First-principles data

| Formula | Symmetry | Case | Theory | Remark | Sc binding energy (one added atom) [eV] |
|---|---|---|---|---|---|
| Ni$_3$Si$_2$ | Cmcm, No. 63 | Sc$_{\mathrm{i}}$ | r²SCAN | with the framework broken | -0.11 |